crystal & space group & case & method & result \\
\hline
MoS2 & - & sheet, -1% uniaxial strain along a shortest lattice vector & REBO (force field) & minimum optical phonon frequency ω_min at the Γ point (imaginary modes negative) 282.4 1/cm \\
Pd3Pt3Fe2 & P4mm & - & SevenNet-l3i5 (machine-learned potential) & minimum optical phonon frequency ω_min at the Γ point (imaginary modes negative) 66.34 1/cm \\
AgCoO2 & R-3m & - & DFT (PBEsol) & minimum optical phonon frequency ω_min at the Γ point (imaginary modes negative) -55.67 1/cm \\
Ga6PAs2Sb3 & Pm & - & PET-MAD-S 1.6 (machine-learned potential) & minimum optical phonon frequency ω_min at the Γ point (imaginary modes negative) 49.39 1/cm \\
GeSi2 & I-4m2 & -2% uniaxial strain along [001] & GFN1-xTB (tight binding) & minimum optical phonon frequency ω_min at the Γ point (imaginary modes negative) 80.91 1/cm \\
Ni3Si & Pm-3m & -1% biaxial strain in the (001) plane & DFT (PBEsol) & minimum optical phonon frequency ω_min at the Γ point (imaginary modes negative) 208.7 1/cm \\
ZnCdTe2 & P-4m2 & +1.2% biaxial strain in the (110) plane & r2SCAN meta-GGA & minimum optical phonon frequency ω_min at the Γ point (imaginary modes negative) 45.00 1/cm \\
ZnMgSe2 & P-4m2 & +1% biaxial strain in the (100) plane, other dimensions held & DFT (PBE) & minimum optical phonon frequency ω_min at the Γ point (imaginary modes negative) 71.91 1/cm \\
Pt4SiGe3 & Pm & - & PET-OMat-S (machine-learned potential) & minimum optical phonon frequency ω_min at the Γ point (imaginary modes negative) 11.18 1/cm \\
Sb2Te3 & R-3m & - & PET-OMAD-S+D3(BJ) (machine-learned potential) & minimum optical phonon frequency ω_min at the Γ point (imaginary modes negative) 57.59 1/cm \\
MgZnO2 & P-4m2 & -1.5% biaxial strain in the (001) plane & r2SCAN meta-GGA & minimum optical phonon frequency ω_min at the Γ point (imaginary modes negative) 180.2 1/cm; ε∞ (isotropic average) 3.433 \\
ScBiO3 & P4mm & - & DFT (PBEsol) & minimum optical phonon frequency ω_min at the Γ point (imaginary modes negative) -112.8 1/cm \\
Sb2SeTe2 & - & 2D sheet, -1% uniaxial strain along a shortest lattice vector & DFT (PBEsol) & minimum optical phonon frequency ω_min at the Γ point (imaginary modes negative) 50.64 1/cm \\
Sn2PbSe3 & P-3m1 & -4.5% uniaxial strain along [0001], other dimensions held & SevenNet-l3i5 (machine-learned potential) & minimum optical phonon frequency ω_min at the Γ point (imaginary modes negative) 34.00 1/cm \\
HfWSi2 & P-6m2 & - & r2SCAN meta-GGA & minimum optical phonon frequency ω_min at the Γ point (imaginary modes negative) 113.6 1/cm \\
MoWS4 & P-6m2 & +1% biaxial strain in the (0001) plane & PBE+D3(BJ) & minimum optical phonon frequency ω_min at the Γ point (imaginary modes negative) 33.56 1/cm; ε∞ (isotropic average) 12.30 \\
HfGeO4 & Cmmm & -1.5% biaxial strain in the (001) plane & SevenNet-l3i5 (machine-learned potential) & minimum optical phonon frequency ω_min at the Γ point (imaginary modes negative) 131.8 1/cm \\
zinc-blende InSb & F-43m & +1% uniaxial strain along [111] & r2SCAN meta-GGA & minimum optical phonon frequency ω_min at the Γ point (imaginary modes negative) 171.0 1/cm \\
NiZrSi2 & Pmn2_1 & - & MACE-MPA-0 (machine-learned potential) & minimum optical phonon frequency ω_min at the Γ point (imaginary modes negative) 109.2 1/cm \\
CuAu-I ordered InGaAs2 & P-4m2 & - & PET-MAD-S 1.6 (machine-learned potential) & minimum optical phonon frequency ω_min at the Γ point (imaginary modes negative) 66.55 1/cm \\
RbCsClI & R3m & - & DFT (PBE) & minimum optical phonon frequency ω_min at the Γ point (imaginary modes negative) 45.36 1/cm; ε∞ (isotropic average) 2.561; directionally averaged long-wavelength refractive index 1.600; signed birefringence (nε − nω) -0.003 \\
Al2AsSb & R3m & +1% uniaxial strain along [11-20] & SevenNet-0 (machine-learned potential) & minimum optical phonon frequency ω_min at the Γ point (imaginary modes negative) 67.25 1/cm \\
MoSSe & - & 2D sheet & r2SCAN meta-GGA & minimum optical phonon frequency ω_min at the Γ point (imaginary modes negative) 123.7 1/cm \\
Al2In4B2Sb3As5 & C2 & - & PET-OMAD-S+D3(BJ) (machine-learned potential) & minimum optical phonon frequency ω_min at the Γ point (imaginary modes negative) 39.75 1/cm \\